## HfSiC2 in R3m, No. 160, V_Hf^×, 28-atom supercell
r2SCAN results
average outward breathing displacement of the defect's nearest neighbours: 0.013 angstrom
maximum atomic displacement in the host lattice: 0.214 angstrom

## MgHgS2 in R3m, No. 160, P_S (next to 1 Hg and 3 Mg), 1 of 14 replaced
PBE results
remark: doubtful
net magnetic moment of the simulation cell (spin only): 0.498 μ_B
maximum atom-resolved spin moment: 0.091 μ_B

## Al8Te2Se3S3 in Cm, sheet, 1 layer
SCAN results
computed energy gap: 1.67 eV

## 2H-stannic sulfide in P-3m1, No. 164, 2D sheet, 3L
LDA results
E_vac − E_CBM: 5.42 eV
observed: SnS2 (P-3m1): electron affinity 4.16 eV (single crystal, 300 K, slight surface contamination, possible band bending, XPS and IPES)

## Ba2LaNbO6 in C2/m, No. 12, (010) slab, film thickness 6.1 Å
PBEsol results
VBM depth below vacuum: 4.33 eV

## MoReSn2S8 in P3m1, neutral S vacancy (site 2 of 8), 36-atom cell
PBE+D3(BJ) results
electronic density of states near the Fermi level (within about 0.4 eV): 0.325 states/eV per atom

## Ca3CdC4O12 in P-1, No. 2
PBE results
volume: 12.8 Å³ per atom

## Nb3W3C5 in Cm, No. 8
r2SCAN results
E_form: -0.31 eV per atom

## ScAl2In3N6 in P2/m, No. 10
r2SCAN results
volumetric mass density: 6.565 g/cc
mean nearest-neighbour distance: 2.175 angstrom
length of lattice vector a: 5.471 angstrom
lattice constant b: 3.156 angstrom
unit-cell edge length c: 7.727 angstrom
conventional unit-cell parameter β: 90.11 °

## K5Sr2As3 in I4/mmm
PBEsol results
volume: 34.7 Å³ per atom

## Li4TeSeO8 in Amm2, No. 38
r2SCAN results
E_form: -1.55 eV per atom

## germanium(IV) selenide (GeSe2) in P-3m1, No. 164, 2D sheet, 4L
LDA results
electronic density of states near the Fermi level (within about 0.2 eV): 0.325 states/eV per atom